{"compound": "alpha-Al2O3", "space_group": "R-3c", "system": "vacancy of Al, net spin 1 μB at charge -2 and 0 μB at charge -3", "method": "HISS", "remark": "such values missed their lab check", "photon energy of vertical emission on electron capture at charge -2, if radiative [eV]": 5.31, "optical ionization energy (vertical) for electron detrapping from charge -3 [eV]": 8.58, "E_em for hole capture at q = -3 (vertical, if radiative) [eV]": 0.86, "E_opt (vertical), hole photoionization to the valence band from charge -2 [eV]": 4.14}